According to r2SCAN+rVV10, the reaction BCl3 → BCl2* + Cl* (dissociative adsorption) on bare amorphous InGaZnO4 (1.16 nm² cell) (remark: not checked against measurements; one patch of a glass that a learned potential made) has a reaction energy (from the separated reactants to the product) of -3.19 eV and a reaction energy (from the separated reactants to the product, at the best site found) of -3.31 eV.
At the ωB97X-D3(BJ) level, gaseous CpH⁺ (doublet, cation of: cyclopentadiene) shows a shortest C-H bond length of 1.083 Å, a longest C-H bond length of 1.098 Å, a shortest C-C bond length of 1.394 Å and a longest C-C bond length of 1.489 Å.
According to PBE0-D3(BJ)/SMD//B3LYP-D4, the aqueous cleavage of the Si-N bond of Si(NH2)2(OH)-NHSiH3 (a cluster model of silicon nitride) by acetic acid (microsolvated by 3 extra waters, 1 mol/L etchant, associative route, not the most favorable path found) (remark: this method missed its lab check; ωB97M-V's Si-N barriers are far below those from measured etch rates) has a Gibbs energy barrier at 25 °C (largest rise from the reactants or any minimum reached first) of 62.2 kJ/mol.
According to LAK on r2SCAN geometries, an O atom (bonded to 2 Ga and 2 Zn; 2.98 Å from the defect) at an O vacancy holding two H (charge 0; as two H on metals; the missing O was bonded to 2 In and 1 Ga; nearest metals In at 1.8 Å, Ga at 2.1 Å, In at 2.4 Å, Ga at 3.1 Å and Zn at 3.4 Å) in amorphous phase of In-Ga-Zn-O with 3:1:2 cation stoichiometry (remark: such values missed their lab check; a learned potential made the glass; includes a lasting rearrangement of the glass) has a quadrupole coupling C_Q of ¹⁷O of -3.30 MHz.
According to RPBE + transition-state theory with r2SCAN vibrations, the V(Hf) defect in orthorhombic HfSi [Pnma, no. 62] (remark: the same calculation in r2SCAN missed its lab check on diffusion in compounds; a lower path may exist) has a log10 of the defect's own diffusion coefficient in cm²/s at 300 °C (along c) of -33.9.
At the r2SCAN+rVV10 level, one Ir atom on free-standing monolayer 1T-PtSe2 with two Se vacancies, one in each face and as close as they can be (remark: not checked against measurements; leaving the opening costs more) shows a barrier to pass through the sheet from where it lands of 1.19 eV.
At the TASK level, an O vacancy with 2 N in place of 2 O beside it near the interface of amorphous Al2O3 on bixbyite In2O3(001) (0.0 Å from interface 1, on the bixbyite In2O3 side) (remark: one site in one model; one charge is only metastable; includes a wider rearrangement of the stack; the same calculation in HSE06 missed its lab check) shows a transition level above valence band of bixbyite In2O3 (+3/+2) of 2.69 eV.
At the r²SCAN level, the Ga(Nb) defect in Nb (remark: the same calculation in PBEsol missed its lab check) shows an isotropic principal value of the elastic dipole (positive if it expands the crystal) of -3.6 eV.
According to r2SCAN on r2SCAN+rVV10 geometries, a surface Ni atom (bonded to 6 Al and 4 Ni, and to Si of the adsorbate; 0.2 Å below the adsorbate-free surface's top heavy atom) beside reacted SiI4 (split into Si (on Al and Ni) and 4 × I (on Al and Ni)) on bare (110) face of NiAl (surface coverage 1.08 nm⁻²) (remark: other products may be lower) has a Bader charge of Ni (ground state) of -1.98 e and a Bader charge of Ni (with the core hole, counting its charge) of -1.10 e.
At the ωB97M-V//ωB97X-D3(BJ) level, gaseous BBr2I (name: dibromoiodoborane) shows a I 5p share of the orbital emptied by vertical ionization of 83 %, a Br 4p share of the orbital emptied by vertical ionization of 16 % and a root-mean-square radius of the orbital emptied by vertical ionization of 1.9 Å.
According to PBE0-D3(BJ)//ωB97X-D3(BJ), the gas-phase dissociative electron attachment e⁻ + HfOF2 → HfF2⁻ + O (remark: not checked against measurements) has a thermochemical threshold energy at 0 K of 5.94 eV.
According to r²SCAN, Ru impurity in tetragonal Al3Ti [I4/mmm, no. 139] (chemical-potential range limited by precipitation of the pure elements or by vacancies forming spontaneously, without other compounds as competing phases) (remark: this method missed its lab check; this route is in doubt) has an equilibrium activation energy of diffusion by Al vacancies, from its most stable site (Ti-rich) of 2.83 eV and an equilibrium activation energy of diffusion by Al vacancies, from its most stable site (Al-rich) of 5.44 eV.
According to transition-state theory on r2SCAN+rVV10, a single Ru atom adsorbed on clean AlN(10-10) (remark: this method missed its lab check on barriers; functionals disagree on its spin) has a rate per path of hopping in the second easiest direction (25 °C) of 6.8e-07 s⁻¹, a rate per path of hopping in the second easiest direction (100 °C) of 0.0033 s⁻¹, a rate per path of hopping in the second easiest direction (250 °C) of 52 s⁻¹ and a rate per path of hopping in the second easiest direction (400 °C) of 11000 s⁻¹.
According to harmonic transition-state theory on optB88-vdW//rev-vdW-DF2, the elementary step *Al(acac)I → *AlI + *acac over Al/Co-terminated CoAl(110) (acac: acetylacetonate) (remark: the same calculation in rev-vdW-DF2 missed its lab check on barriers; the saddle has no imaginary mode on a rigid slab; DFT didn't follow the whole path) has a log10 of the backward rate constant in s⁻¹ (300 °C, per site at unit coverages) of 10.9.
According to scalar-relativistic ωB97M-V, the isolated neutral Mo–Os diatomic system (energies in the center-of-mass system, collision at zero impact parameter, lowest state found) (remark: not checked against measurements) has a distance of closest approach (at 300 eV) of 0.945 Å, a distance of closest approach (at 1000 eV) of 0.718 Å and a distance of closest approach (at 3000 eV) of 0.528 Å.
At the HSE06 level, the Ti adatom on free-standing monolayer GeS (puckered) (remark: the same atoms are lower as another defect; not checked against measurements) shows a formation energy when neutral (from hcp Ti) of 1.13 eV.
According to harmonic transition-state theory on RPBE//rev-vdW-DF2, the reaction SiH3SiH2SiH2* → SiH2SiH2* + SiH3* on Si/Ti-terminated C54-TiSi2(131) (axes a < b < c) (remark: the path may not begin at the reactant's pose) has a log10 of the backward rate constant in s⁻¹ (300 °C, per site at unit coverages) of 2.8.
According to PBEsol on HSE06 geometries, interstitial O next to interstitial O in monoclinic ZrO2 [P21/c] (charge +1, spin 1/2, about C1 symmetry, nucleus: O with 3 Zr at 2.07 to 2.15 Å and 1 O at 2.24 Å, 2.24 Å from the atom with the most spin) has an isotropic ¹⁷O hyperfine coupling a of -18.9 MHz, an axial ¹⁷O hyperfine coupling b (A∥ = a + 2b) of -26.9 MHz, a quadrupole coupling eQVzz/h of ¹⁷O of -1.75 MHz and a net spin on the atom (in its Voronoi cell) of 0.170 electrons.
At the PW6B95-D3(BJ) on a saddle from the learned potential OrbMol-v2 level, the silyl-transfer reaction SiH3N(CH3)2 + SiHCl3 → SiH3SiCl3 + HN(CH3)2 in the gas phase (remark: not checked against measurements; DFT didn't confirm this saddle) shows a transition-state electronic energy relative to the separated reactants (singlet path, step 2 of 2) of 89.1 kJ/mol.
At the r2SCAN+rVV10 level, Rh adatom on free-standing 1L 1H-MoS2 with one top-face S atom exchanged for O (adsorption geometry, approach from the underside) shows a Bader charge of Rh of 0.28 e, a Hirshfeld moment of Rh of 0.65 μB, a net spin moment of 1 μB, a shortest Rh-S distance of 2.25 Å and a shortest Rh-Mo distance of 2.73 Å.
According to binary-encounter-Bethe (BEB) theory on Hartree-Fock orbitals with an ωB97M-V threshold, gaseous HfCp2H (name: bis(cyclopentadienyl)hydridohafnium) (remark: not checked against measurements; Hartree-Fock's electronic state may differ from DFT's) has a peak total electron-impact ionization cross section of 26.9 Å² and an electron energy at the peak of the ionization cross section of 70 eV.
At the harmonic transition-state theory on r2SCAN+rVV10//rev-vdW-DF2 level, the elementary step cyclo[C(CH2CH3)(O)CHCHCHCH]* + O* -> cyclo[C(CH2CH3)(O)CHCCHCH]* + OH* on the Ir(211) surface (remark: the same calculation in rev-vdW-DF2 missed its lab check on barriers) shows a log10 of the forward rate constant in s⁻¹ (200 °C, per site at unit coverages) of -9.4, a log10 of the forward rate constant in s⁻¹ (300 °C, per site at unit coverages) of -5.5, a log10 of the forward rate constant in s⁻¹ (400 °C, per site at unit coverages) of -2.8 and a log10 of the backward rate constant in s⁻¹ (300 °C, per site at unit coverages) of 0.4.
At the r2SCAN-D4//ωB97X-D3(BJ) level, the gas-phase dissociative ionization e⁻ + SiHMeCl2 → SiMeCl2 + H⁺ + 2 e⁻ (remark: not checked against measurements) shows a thermochemical threshold energy at 0 K of 17.32 eV.
At the rev-vdW-DF2//r2SCAN+rVV10 level, the reaction O-H* + Ru(EtCp)(dmpd) → O-Ru(dmpd)* + EtCpH (Ru(EtCp)(dmpd) = (2,4-dimethylpentadienyl)(ethylcyclopentadienyl)ruthenium) on amorphous TiO2 with 4.1 OH/nm² (surface cell area 1.46 nm²) (remark: not checked against measurements; one patch of a glass that a learned potential made) shows a reaction energy (from the separated reactants to the adsorbed products) of -0.49 eV, a reaction energy (from the separated reactants to the separated products) of 1.09 eV and a desorption energy of the gaseous product of 1.59 eV.
At the RPBE//rev-vdW-DF2 level, CH2OH adsorbed on Mo(321) (remark: the same calculation in rev-vdW-DF2 missed its lab check) shows a formation energy (against CH4(g), H2O(g) and H2(g)) of 0.98 eV.
At the r2SCAN+rVV10//rev-vdW-DF2 level, SiH2I2(ads) on NiSi2(111) with Si termination (remark: the same calculation in rev-vdW-DF2 missed its lab check on binding energies) shows a harmonic free energy of adsorption at 10 Pa (200 °C) of 0.75 eV, a harmonic free energy of adsorption at 10 Pa (300 °C) of 1.00 eV and a harmonic free energy of adsorption at 10 Pa (400 °C) of 1.25 eV.
According to PBEsol, ZB GaN containing 12.5% calcium and 12.5% silicon (cation basis) (fully relaxed, single Ga36Ca6Si6N48 SQS) (remark: not checked against measurements) has an energy relative to the wurtzite phase of -5.4 meV per formula unit.
According to r2SCAN+rVV10, the reaction Si-N + H2O → Si-OH + H-N of one molecule with one Si-N bond in Si2N2O in non-crystalline form (saddle-point configuration, one Si–N bond (1.79 Å) picked for low saddle-point energy, attacked Si bound to 4 N, leaving N shared by 3 Si, angles of 93° and 156° with this bond) (remark: a learned potential made the glass) has an imaginary wavenumber with the rest of the glass held still of 489 cm-1, a distance from the attacked Si to the leaving N of 2.19 Å, a distance from the attacked Si to the molecule's O of 1.80 Å, a distance from the molecule's O to the transferred H of 1.08 Å and a distance from the leaving N to the transferred H of 1.44 Å.
According to PBEsol on HSE06 geometries, the Si(C) defect in 4H-SiC (4H polytype, charge +1, spin 1/2, on the quasi-cubic site of C, about C1 symmetry, nucleus: Si with 3 C at 1.85 to 1.88 Å and 1 Si at 2.20 Å, 2.2 Å from the atom with the most spin) (remark: the isotropic part lacks core polarization) has an isotropic ²⁹Si hyperfine coupling a of -3.48 MHz and an axial ²⁹Si hyperfine coupling b (A∥ = a + 2b) of -11.0 MHz.
At the ωB97M-V//ωB97X-D3(BJ) level, the gas-phase dissociation ZnEt2 → ZnEt + C2H5 (remark: not checked against measurements) shows a bond dissociation energy at 0 K of 2.81 eV.
According to r²SCAN, hexagonal Al9Ni2Ba [P6/mmm, no. 191] (relaxed using the r2SCAN functional) has a mean Fermi velocity of 6.35 ×10⁵ m/s.
At the r2SCAN+rVV10//rev-vdW-DF2 level, the reaction Me-amd* → CH3NC(CH3)NCH2* + H* on Ru(10-15) (Me-amd: N,N'-dimethylacetamidinate) (remark: not checked against measurements) shows a reaction energy (each species adsorbed separately) of -0.19 eV.